Calculated properties

Compound	Symmetry	Method	Absorption cross section per unit volume of a small sphere in water from 400 to 700 nm [μm²/μm³]	Absorption cross section per unit volume of a small sphere in water from 700 to 1350 nm [μm²/μm³]
Y₅CuZn₄	P4/mmm, tetragonal	r²SCAN	17	7.8
Sr₂Ca₆Ru	Fm-3m, cubic	r²SCAN	53	9.2
BaMg5Si3	Cmcm	r²SCAN	8.1	1.7
Sc3Ag8	C2/m	r²SCAN	21	5.7
LaTh3N4	Cmmm	r²SCAN	35	10
Zr5Sn2Ge2	Cmce	r²SCAN	14	5.9
SrAg₂Ga₂	I4/mmm, tetragonal	r²SCAN	22	5.1
Ba₂BiPtO₆	Fm-3m, cubic	r²SCAN	12	18
HoRu₃B₂	P6/mmm, hexagonal	r²SCAN	17	4.4
CaLa₂CoSn	P4/mmm, tetragonal	r²SCAN	16	5.9
Zr8Zn	I4/mmm	r²SCAN	15	4.1
CaMgPd4Sn2	R-3m	r²SCAN	30	6.9
SnTaSe2	C2	r²SCAN	21	7.3
Mg₂TaNb₃N₆	C2/m, monoclinic	r²SCAN	25	3.9
YScMo₂	P4mm, tetragonal	r²SCAN	13	4.5
Heusler Co₂FeSn	-	r²SCAN	18	6.5
Sn4AsTe2Se	P2/m	r2SCAN+rVV10	8.3	1.7
W₂AlB	P6₃/mmc, hexagonal	r²SCAN	12	6.9
CrMnP	P-62m, hexagonal	r²SCAN	15	4.6
Y₂RhAgGa₄	Amm2, orthorhombic	r²SCAN	16	5.6
Y₂NiAl₈	P4/mmm, tetragonal	r²SCAN	10	5.3
SrPd₃	R-3m, rhombohedral	r²SCAN	20	5.5
Mg₂Ni₂In	Immm, orthorhombic	r²SCAN	17	5.8
Sc₂BiSe	R-3m, rhombohedral	r²SCAN	15	8.8